First-principles data

## FePd<sub>2</sub>Te<sub>2</sub> (Ibam)
r2SCAN results
volume per atom: 22.0 Å³/atom

## La2ScAl (P4mm)
r2SCAN results
volume per atom: 28.8 Å³/atom

## B<sub>2</sub>CrMn<sub>6</sub> (Immm)
r2SCAN results
volume per atom: 11.5 Å³/atom

## InNi<sub>2</sub>Sc<sub>8</sub> (C2/m)
r2SCAN results
volume per atom: 21.6 Å³/atom

## PdPtSc (Cmcm)
r2SCAN results
volume per atom: 17.0 Å³/atom

## CsFePuSe<sub>3</sub> (Cmcm)
r²SCAN+rVV10 results
volume per atom: 30.2 Å³/atom

## Nb<sub>2</sub>PtRh (I4/mmm)
r2SCAN results
volume per atom: 15.9 Å³/atom

## CeO<sub>8</sub>Pa<sub>2</sub>Tl (I-4m2)
r2SCAN results
volume per atom: 13.5 Å³/atom